Relaxed structures from a DFT study of Mg on Al's site at the Sb core of the 30° Shockley partial in AlSb (F-43m)

They can include metastable forms and reference structures, such as a clean host or a free molecule. Learned potentials proposed many of the starting structures, and made any amorphous part.

The defect in the dipole's cell (Al287MgSb288, charge -3), relaxed in r2SCAN:
576
Lattice="23.3494 -21.4254 1.0394 22.1577 21.4254 -0.9375 0 0 17.4789" pbc="T T T"
Sb 13.615 10.248 -0.411
Al 16.154 11.126 -0.269
Al 31.307 11.171 -0.314
Sb 18.727 6.675 -0.222
Sb 26.316 6.674 -0.179
Al 21.253 7.558 -0.181
Al 28.83 7.568 -0.233
Sb 21.234 10.235 -0.191
Sb 28.802 10.239 -0.231
Al 23.759 11.127 -0.18
Sb 16.185 13.81 -0.236
Al 18.725 14.693 -0.153
Al 26.292 14.704 -0.16
Al 26.384 4.001 -0.123
Sb 23.769 13.803 -0.136
Sb 18.79 17.37 -0.058
Sb 26.333 17.378 -0.068
Al 21.329 18.276 -0.026
Al 29.27 -3.119 0.247
Al 14.133 -3.118 0.28
Sb 34.466 -3.909 0.413
Al 34.447 -6.615 0.518
Al 11.68 -6.726 0.56
Sb 11.655 -4.08 0.617
Sb 9.153 -7.601 0.671
Al 6.698 -3.132 0.811
Al 37.027 -3.066 0.911
Sb 6.821 -0.45 0.992
Al 4.345 0.454 1.078
Sb 44.87 -0.467 1.173
Al 42.383 0.445 1.237
Sb 4.616 3.129 1.333
Sb 37.191 -0.405 1.369
Al 7.189 3.995 1.409
Sb 7.245 6.683 1.499
Al 37.579 4.08 1.62
Sb 12.354 3.068 1.734
Sb 37.622 6.74 1.66
Al 9.799 7.54 1.681
Sb 35.07 3.26 1.812
Sb 14.899 6.646 1.848
Al 32.587 7.623 1.81
Sb 32.574 10.278 1.84
Al 12.345 11.166 1.75
Al 14.882 3.946 1.911
Sb 30.095 6.678 1.942
Al 17.427 7.548 1.947
Sb 17.426 10.232 1.929
Sb 20.076 3.105 2.047
Al 30.156 4.004 2.005
Sb 22.526 6.666 2.01
Al 25.044 7.553 2.006
Sb 25.012 10.223 2.001
Al 19.959 11.12 1.991
Al 27.53 11.111 1.963
Sb 19.979 13.799 2.034
Sb 27.518 13.774 2.01
Sb 32.741 -0.452 2.119
Mg 12.46 0.287 2.087
Sb 27.652 3.106 2.066
Al 22.59 3.992 2.07
Al 22.508 14.695 2.058
Al 25.087 18.282 2.136
Sb 17.789 -0.465 2.227
Sb 25.306 -0.462 2.211
Al 20.266 0.434 2.207
Al 27.812 0.434 2.177
Sb 22.559 17.371 2.153
Sb 20.396 -18.301 2.401
Al 22.921 -17.397 2.366
Sb 22.995 -14.72 2.445
Al 22.993 -6.692 2.443
Sb 22.933 -4.019 2.365
Al 17.881 -3.134 2.38
Al 25.451 -3.133 2.373
Al 17.977 -13.809 2.509
Al 25.527 -13.829 2.455
Sb 17.983 -11.142 2.534
Sb 25.551 -11.15 2.482
Al 20.499 -10.251 2.483
Al 28.087 -10.268 2.533
Sb 20.475 -7.58 2.46
Sb 28.076 -7.588 2.498
Al 15.442 -6.707 2.534
Sb 15.389 -4.046 2.465
Sb 30.565 -4.011 2.475
Al 33.091 -3.077 2.529
Al 30.608 -6.69 2.576
Al 35.054 0.721 2.62
Sb 33.166 -11.181 2.68
Al 12.953 -10.316 2.659
Sb 12.958 -7.675 2.678
Sb 35.717 -7.558 2.735
Al 7.872 -6.762 2.875
Al 10.375 -3.267 2.872
Al 38.266 -6.705 2.978
Sb 7.863 -4.116 2.97
Sb 38.323 -4.025 3.072
Al 40.887 -3.148 3.176
Sb 3.053 -0.458 3.235
Al 7.942 0.414 3.285
Al 0.571 0.451 3.295
Sb 41.139 -0.478 3.405
Al 38.647 0.398 3.509
Sb 10.29 -0.696 3.573
Sb 8.45 3.067 3.6
Sb 38.798 3.099 3.756
Al 11.066 3.88 3.881
Sb 11.058 6.6 3.902
Al 36.371 7.614 3.869
Al 33.868 4.183 4.009
Sb 33.83 6.82 4.003
Al 13.596 7.529 4.004
Sb 13.609 10.234 3.959
Sb 16.243 3.069 4.127
Sb 18.719 6.66 4.143
Al 28.83 7.562 4.134
Sb 28.796 10.228 4.137
Al 16.146 11.125 4.101
Al 31.309 11.129 4.052
Sb 16.173 13.812 4.138
Sb 31.425 3.108 4.177
Al 18.761 3.978 4.205
Al 26.38 3.993 4.245
Sb 26.316 6.666 4.189
Al 21.245 7.548 4.187
Sb 21.227 10.225 4.178
Al 23.752 11.118 4.19
Sb 23.759 13.792 4.233
Al 18.714 14.693 4.222
Al 26.281 14.689 4.209
Al 31.521 0.412 4.328
Sb 23.872 3.102 4.265
Sb 18.77 17.37 4.326
Sb 26.311 17.361 4.299
Sb 14.036 -0.543 4.371
Sb 21.54 -0.458 4.404
Sb 29.023 -0.461 4.407
Al 16.481 0.39 4.39
Al 24.038 0.431 4.388
Al 21.309 18.277 4.352
Sb 24.159 -18.295 4.546
Al 21.659 -3.129 4.541
Al 19.144 -17.404 4.603
Al 26.705 -17.395 4.56
Sb 26.785 -14.715 4.642
Al 21.736 -13.828 4.638
Sb 24.263 -7.585 4.638
Al 19.212 -6.692 4.649
Sb 19.155 -4.024 4.573
Sb 26.733 -4.026 4.582
Al 29.256 -3.124 4.625
Sb 19.216 -14.725 4.678
Al 29.335 -13.846 4.719
Sb 21.755 -11.15 4.666
Sb 29.364 -11.155 4.731
Al 16.725 -10.256 4.731
Al 24.28 -10.261 4.664
Sb 16.705 -7.593 4.715
Al 26.791 -6.701 4.667
Al 14.156 -3.166 4.68
Sb 14.217 -11.16 4.838
Al 31.904 -10.259 4.842
Sb 31.917 -7.56 4.785
Sb 34.483 -3.909 4.779
Al 11.697 -6.864 4.888
Al 34.452 -6.617 4.885
Sb 11.72 -4.247 4.914
Sb 9.145 -7.643 5.033
Al 6.664 -3.139 5.177
Al 35.112 0.72 5.234
Al 37.065 -3.102 5.261
Sb 6.669 -0.461 5.434
Al 4.235 0.473 5.467
Sb 44.811 -0.465 5.572
Al 42.317 0.442 5.644
Sb 37.423 -0.475 5.721
Sb 4.606 3.135 5.706
Al 7.198 3.966 5.787
Sb 7.244 6.66 5.875
Al 37.604 4.081 5.962
Sb 37.63 6.74 6.034
Sb 12.426 3.019 6.144
Sb 35.113 3.235 6.137
Al 9.796 7.531 6.053
Al 12.343 11.161 6.119
Sb 14.902 6.653 6.215
Al 32.581 7.63 6.218
Sb 32.572 10.282 6.232
Al 14.946 3.961 6.281
Al 30.146 4.008 6.344
Sb 30.089 6.682 6.314
Al 17.433 7.546 6.312
Sb 17.426 10.229 6.295
Al 27.536 11.117 6.332
Sb 20.073 3.106 6.412
Sb 27.644 3.107 6.437
Al 22.59 3.991 6.438
Sb 22.527 6.666 6.379
Al 25.047 7.554 6.374
Sb 25.016 10.227 6.37
Al 19.959 11.115 6.36
Sb 19.979 13.792 6.402
Sb 27.53 13.784 6.375
Al 22.506 14.689 6.427
Sb 10.412 -0.71 6.488
Sb 32.959 -0.392 6.472
Al 12.844 0.366 6.54
Sb 22.555 17.363 6.519
Al 25.079 18.275 6.503
Sb 17.78 -0.465 6.59
Sb 25.278 -0.465 6.602
Al 20.265 0.435 6.575
Al 27.773 0.434 6.577
Al 22.906 -17.396 6.741
Sb 22.93 -4.022 6.743
Al 25.446 -3.135 6.748
Sb 20.379 -18.303 6.777
Sb 22.989 -14.718 6.817
Al 25.522 -13.825 6.828
Sb 20.475 -7.581 6.839
Al 22.992 -6.694 6.818
Sb 30.591 -3.99 6.84
Al 17.889 -3.135 6.756
Al 17.982 -13.806 6.878
Sb 17.983 -11.139 6.91
Sb 25.552 -11.146 6.852
Al 20.499 -10.251 6.858
Al 28.088 -10.262 6.903
Sb 28.085 -7.578 6.866
Al 15.444 -6.728 6.916
Al 30.62 -6.675 6.943
Sb 15.407 -4.07 6.855
Al 33.122 -3.043 6.887
Al 12.953 -10.318 7.049
Sb 33.165 -11.19 7.05
Sb 12.954 -7.676 7.07
Sb 35.712 -7.562 7.108
Al 10.434 -3.317 7.057
Al 7.887 -6.743 7.234
Sb 7.893 -4.087 7.319
Al 38.258 -6.704 7.36
Sb 38.304 -4.02 7.471
Al 40.865 -3.139 7.56
Sb 3.009 -0.468 7.621
Al 8.165 0.368 7.557
Al 0.55 0.457 7.67
Sb 41.05 -0.461 7.83
Al 38.548 0.472 7.969
Sb 8.509 3.035 7.965
Sb 38.781 3.147 8.144
Al 36.37 7.605 8.247
Al 11.097 3.871 8.283
Sb 11.074 6.591 8.261
Sb 13.612 10.236 8.328
Al 33.866 4.059 8.354
Sb 33.855 6.728 8.365
Al 13.605 7.533 8.377
Al 31.305 11.166 8.421
Sb 16.263 3.099 8.512
Sb 31.39 3.135 8.537
Sb 18.726 6.671 8.514
Al 28.828 7.566 8.507
Sb 21.233 10.232 8.548
Sb 28.801 10.237 8.508
Al 16.152 11.119 8.47
Sb 16.182 13.804 8.505
Al 31.607 0.472 8.616
Sb 23.871 3.105 8.637
Al 18.783 3.992 8.58
Al 26.382 3.999 8.617
Sb 26.314 6.672 8.561
Al 21.252 7.555 8.558
Al 23.758 11.124 8.559
Sb 23.768 13.8 8.602
Al 18.721 14.689 8.589
Al 26.291 14.701 8.574
Sb 29.102 -0.451 8.74
Al 16.492 0.427 8.745
Sb 18.785 17.366 8.686
Sb 26.333 17.373 8.658
Al 21.324 18.273 8.723
Sb 14.014 -0.478 8.812
Sb 21.513 -0.458 8.787
Al 24.012 0.433 8.772
Sb 24.158 -18.292 8.914
Al 26.703 -17.391 8.933
Sb 26.745 -4.019 8.949
Al 21.653 -3.13 8.918
Al 19.143 -17.399 8.982
Sb 26.782 -14.713 9.013
Al 21.736 -13.827 9.012
Sb 21.759 -11.15 9.038
Al 24.283 -10.259 9.034
Sb 24.27 -7.583 9.008
Al 19.205 -6.693 9.025
Al 26.797 -6.695 9.035
Sb 19.147 -4.023 8.955
Al 14.124 -3.149 9.011
Al 29.27 -3.118 8.987
Sb 19.215 -14.721 9.051
Al 29.333 -13.848 9.086
Sb 29.363 -11.158 9.098
Al 16.719 -10.263 9.11
Sb 16.697 -7.598 9.103
Sb 14.206 -11.159 9.23
Al 31.902 -10.262 9.209
Sb 31.913 -7.563 9.155
Al 11.682 -6.763 9.242
Sb 34.465 -3.911 9.153
Al 34.446 -6.618 9.258
Sb 11.663 -4.121 9.261
Sb 9.149 -7.607 9.4
Al 6.694 -3.131 9.541
Al 37.026 -3.068 9.653
Sb 6.785 -0.451 9.717
Al 4.311 0.456 9.781
Sb 44.849 -0.472 9.953
Al 42.368 0.443 9.998
Sb 37.192 -0.408 10.113
Sb 4.625 3.126 10.063
Al 7.218 3.953 10.144
Sb 7.252 6.653 10.23
Al 37.579 4.079 10.368
Sb 37.624 6.739 10.416
Al 9.803 7.524 10.415
Sb 12.432 3.043 10.543
Al 12.345 11.161 10.488
Sb 10.291 -0.611 10.599
Sb 35.071 3.26 10.555
Sb 14.908 6.665 10.59
Al 32.589 7.636 10.552
Sb 32.573 10.295 10.583
Al 14.95 3.976 10.668
Al 30.158 4.011 10.745
Sb 30.098 6.687 10.683
Al 17.44 7.555 10.687
Al 25.048 7.56 10.746
Sb 17.432 10.238 10.668
Sb 25.021 10.233 10.74
Al 19.965 11.124 10.731
Al 27.54 11.13 10.701
Sb 27.539 13.798 10.742
Sb 20.074 3.109 10.789
Sb 27.654 3.111 10.806
Al 22.592 3.994 10.81
Sb 22.528 6.669 10.751
Sb 19.987 13.803 10.775
Al 22.518 14.699 10.798
Sb 25.316 -0.46 10.95
Sb 32.743 -0.452 10.858
Al 27.82 0.438 10.916
Sb 22.578 17.374 10.892
Al 25.111 18.285 10.872
Sb 17.722 -0.453 10.977
Al 12.677 0.378 10.954
Al 20.225 0.437 10.951
Sb 20.392 -18.302 11.145
Al 22.914 -17.396 11.112
Sb 22.938 -4.021 11.11
Al 17.864 -3.124 11.127
Al 25.455 -3.132 11.115
Sb 22.992 -14.719 11.188
Al 25.523 -13.827 11.2
Sb 25.55 -11.149 11.223
Al 20.501 -10.254 11.227
Sb 20.48 -7.583 11.206
Sb 28.076 -7.585 11.235
Al 22.997 -6.693 11.186
Sb 15.364 -4.023 11.219
Sb 30.566 -4.009 11.213
Al 17.979 -13.812 11.253
Sb 17.987 -11.146 11.281
Al 28.084 -10.265 11.268
Al 15.42 -6.69 11.282
Al 30.607 -6.687 11.312
Al 33.092 -3.077 11.268
Sb 33.168 -11.194 11.414
Al 12.934 -10.247 11.42
Al 10.396 -3.107 11.416
Al 35.055 0.721 11.361
Sb 12.91 -7.583 11.45
Sb 35.716 -7.562 11.474
Al 7.894 -6.722 11.606
Al 38.265 -6.708 11.719
Sb 7.915 -4.07 11.685
Sb 38.323 -4.027 11.814
Al 40.887 -3.151 11.92
Al 8.233 0.404 11.886
Sb 3.108 -0.457 11.987
Al 0.611 0.447 12.05
Sb 41.134 -0.482 12.164
Al 38.644 0.393 12.259
Sb 8.501 3.07 12.343
Sb 38.801 3.092 12.499
Sb 11.075 6.612 12.634
Al 36.363 7.641 12.611
Al 11.086 3.897 12.668
Al 33.869 4.189 12.749
Sb 33.83 6.828 12.743
Sb 13.615 10.244 12.7
Al 13.608 7.542 12.753
Al 16.153 11.13 12.842
Al 31.317 11.166 12.792
Sb 16.257 3.105 12.893
Sb 31.427 3.112 12.916
Sb 18.726 6.671 12.888
Sb 26.323 6.677 12.929
Al 21.253 7.557 12.929
Al 28.835 7.581 12.873
Sb 21.237 10.235 12.918
Sb 28.806 10.252 12.877
Al 23.762 11.129 12.93
Sb 16.179 13.817 12.878
Al 26.304 14.707 12.947
Sb 23.875 3.108 13.005
Al 18.782 3.991 12.957
Al 26.384 4.001 12.984
Sb 23.779 13.805 12.972
Al 18.721 14.696 12.962
Sb 26.356 17.381 13.034
Sb 21.541 -0.457 13.125
Sb 29.027 -0.459 13.145
Al 16.414 0.432 13.142
Al 24.04 0.436 13.118
Al 31.524 0.415 13.067
Sb 18.783 17.373 13.066
Al 21.326 18.278 13.092
Sb 13.909 -0.465 13.192
Sb 24.172 -18.296 13.282
Al 19.145 -17.407 13.347
Al 26.719 -17.401 13.294
Sb 19.145 -4.02 13.312
Sb 26.738 -4.026 13.322
Al 21.653 -3.128 13.278
Sb 19.22 -14.729 13.42
Sb 26.789 -14.72 13.38
Al 21.738 -13.829 13.382
Al 29.337 -13.845 13.441
Sb 21.759 -11.153 13.408
Al 24.283 -10.261 13.405
Sb 16.697 -7.588 13.45
Sb 24.267 -7.586 13.379
Al 19.206 -6.689 13.385
Al 26.794 -6.701 13.406
Al 14.088 -3.127 13.404
Al 29.259 -3.122 13.365
Sb 29.365 -11.154 13.46
Al 16.721 -10.25 13.468
Sb 31.917 -7.556 13.519
Sb 34.482 -3.909 13.517
Sb 14.203 -11.124 13.583
Al 31.903 -10.254 13.569
Al 11.638 -6.639 13.639
Al 34.452 -6.616 13.623
Sb 11.578 -3.962 13.664
Sb 9.147 -7.598 13.775
Al 6.728 -3.135 13.914
Al 37.064 -3.103 14.001
Al 35.108 0.721 13.976
Sb 6.942 -0.46 14.079
Al 4.443 0.449 14.156
Sb 44.841 -0.464 14.319
Al 42.339 0.441 14.39
Sb 4.638 3.128 14.431
Sb 37.414 -0.477 14.465
Al 7.206 3.999 14.509
Sb 7.25 6.689 14.595
Al 37.603 4.082 14.696
Sb 37.632 6.741 14.76
Al 9.796 7.564 14.774
Sb 12.401 3.038 14.921
Sb 35.113 3.237 14.876
Al 12.347 11.171 14.859
Al 14.93 3.963 15.047
Sb 14.902 6.657 14.965
Al 32.583 7.646 14.956
Sb 17.431 10.234 15.036
Sb 32.571 10.302 14.969
Al 30.148 4.016 15.082
Sb 22.533 6.673 15.12
Sb 30.092 6.692 15.052
Al 17.434 7.551 15.058
Al 25.052 7.563 15.113
Sb 25.025 10.237 15.11
Al 19.964 11.121 15.099
Al 27.544 11.135 15.074
Sb 19.989 13.799 15.14
Sb 27.546 13.805 15.121
Sb 32.957 -0.392 15.213
Sb 20.08 3.111 15.161
Sb 27.647 3.111 15.175
Al 22.596 3.997 15.181
Al 22.519 14.698 15.164
Al 25.114 18.287 15.238
Sb 17.783 -0.458 15.294
Sb 25.281 -0.464 15.332
Al 20.268 0.438 15.287
Al 27.775 0.437 15.313
Sb 22.582 17.373 15.256
Al 12.65 0.371 15.407
Sb 20.39 -18.303 15.516
Al 22.918 -17.401 15.479
Sb 22.931 -4.021 15.476
Al 17.862 -3.128 15.485
Al 25.447 -3.134 15.484
Sb 22.996 -14.722 15.557
Al 17.983 -13.805 15.615
Al 25.528 -13.829 15.567
Sb 17.985 -11.139 15.642
Sb 25.556 -11.148 15.591
Al 20.501 -10.251 15.594
Al 28.091 -10.262 15.637
Sb 20.476 -7.581 15.571
Sb 28.087 -7.579 15.604
Al 15.428 -6.705 15.638
Al 22.993 -6.693 15.554
Sb 15.37 -4.049 15.571
Sb 30.591 -3.99 15.579
Al 33.122 -3.043 15.626
Al 30.621 -6.675 15.681
Sb 33.166 -11.165 15.778
Al 12.93 -10.235 15.776
Sb 12.907 -7.57 15.794
Sb 35.715 -7.553 15.847
Al 7.902 -6.71 15.987
Al 10.419 -3.085 15.968
Al 38.262 -6.7 16.099
Sb 7.927 -4.054 16.08
Sb 38.308 -4.017 16.209
Al 40.869 -3.138 16.296
Sb 3.137 -0.455 16.321
Al 8.171 0.443 16.326
Al 0.642 0.449 16.388
Sb 41.05 -0.46 16.562
Sb 10.541 -0.555 16.712
Al 38.548 0.474 16.705
Sb 8.466 3.114 16.705
Sb 38.783 3.149 16.877
Al 11.055 3.958 17.024
Sb 11.058 6.656 16.983
Al 36.369 7.607 16.963
Al 33.864 4.06 17.09
Sb 33.854 6.729 17.098
Al 13.602 7.547 17.122
Sb 16.262 3.09 17.261
Sb 31.389 3.134 17.274
Al 18.774 3.995 17.324
Al 31.603 0.472 17.355
Sb 23.875 3.105 17.377
Sb 14.122 -0.483 17.493
Sb 21.518 -0.458 17.504
Sb 29.097 -0.452 17.48
Al 16.554 0.416 17.481
Al 24.016 0.432 17.501
Sb 24.177 -18.296 17.649
Al 21.649 -3.129 17.646
Al 19.147 -17.398 17.718
Al 26.721 -17.402 17.662
Sb 26.793 -14.72 17.748
Al 21.739 -13.827 17.748
Sb 24.27 -7.582 17.745
Sb 19.143 -4.023 17.674
Sb 26.744 -4.02 17.687
Sb 19.217 -14.72 17.788
Al 29.338 -13.84 17.818
Sb 29.364 -11.151 17.836
Sb 21.76 -11.149 17.775
Al 16.719 -10.259 17.836
Al 24.285 -10.259 17.772
Sb 16.695 -7.595 17.817
Al 19.203 -6.692 17.752
Al 26.798 -6.697 17.773
Sb 14.205 -11.157 17.924
Al 31.904 -10.257 17.948
Sb 31.914 -7.559 17.895
